Simulation summary

bare monoclinic HfO2(-111), surface O atom (bonded to 4 Hf; 2.2 Å below the surface's top heavy atom; one of 6 alike)
functional: r2SCAN+rVV10
shortest bond length O-Hf: 2.10 Å
longest bond length O-Hf: 2.33 Å